Computed values

Formula & Space group & System & Theory & Remark & Result \\
\hline
Si3N4 & P63/m & β-Si3N4-type structure, in tension along [0001], other stresses relaxed & r2SCAN & - & volume change (at 1% tensile strain) 0.6 %; volume change (at 2.5% tensile strain) 1.6 %; volume change (at 5% tensile strain) 3.1 %; volume change (at 7.5% tensile strain) 4.6 %; volume change (at 10% tensile strain) 6.0 %; volume change (at 12.5% tensile strain) 7.3 % \\
clean α-Al2O3(0001) & - & Si atom (in H8NSi3; bonded to 3 H and N; one of 2 alike) of reacted trisilylamine (split into H8NSi3 (on Al and O) and H (on Al)), surface concentration Γ = 0.73 nm⁻² & PBEsol ΔSCF on r2SCAN+rVV10 geometries & not checked against measurements; other products may be lower & core-level Si 2p3/2 binding-energy shift (relative to Si bonded to 3 H and N in gaseous SiH3(NSi2H6)) -1.47 eV \\